Computed values

Zr4ON (I41md) was studied in Meep, on r²SCAN, where its WGP extinction ratio at λ = 365 nm equals 25.5 dB and its wire-grid pass-axis transmission (365 nm) equals 65 %.
Sr₂Rh₅B₄ (Fmmm) was studied in Meep, on r²SCAN, where its WGP extinction ratio at λ = 365 nm equals 22.9 dB and its wire-grid pass-axis transmission (365 nm) equals 65 %.